Computed values

| Crystal | Case | Method | Remark | Result |
|---|---|---|---|---|
| wurtzite AlN | O replacing N neighboring Ge replacing Al, charge -1, spin 1/2, about C1 symmetry, nucleus: N with 3 Al at 1.82 to 1.84 Å, 2.33 Å from the atom with the most spin | PBEsol on HSE06 geometries | this charge is never the stable one | a_iso(¹⁴N) 56.1 MHz; ¹⁴N anisotropic hyperfine constant b (A∥ = a + 2b) 5.21 MHz; C_Q(¹⁴N) 0.75 MHz; Voronoi atomic spin population ρ 0.125 electrons |
| wurtzite GaN | K replacing Ga, charge -1, spin 1/2, about Cs symmetry, nucleus: N with 4 Ga at 1.93 to 1.96 Å, 2.81 Å from the atom with the most spin, mean of 2 alike | DD-PBE0 on HSE06 geometries | - | a_iso(¹⁴N) 4.63 MHz; ¹⁴N anisotropic hyperfine constant b (A∥ = a + 2b) 2.51 MHz; C_Q(¹⁴N) -0.24 MHz; Voronoi atomic spin population ρ 0.043 electrons |
| h-BN | N on the B site, at the measured lattice, charge +1, spin 1/2, about D3h symmetry, nucleus: N with 3 B at 1.42 to 1.46 Å, 2.89 Å from the atom with the most spin, mean of 3 alike | HSE06 hybrid DFT | - | a_iso(¹⁴N) 1.03 MHz; ¹⁴N anisotropic hyperfine constant b (A∥ = a + 2b) 1.36 MHz; C_Q(¹⁴N) 0.16 MHz; η 0.22; Voronoi atomic spin population ρ 0.025 electrons; site-projected net spin of s character (PAW sphere) 0.001 electrons |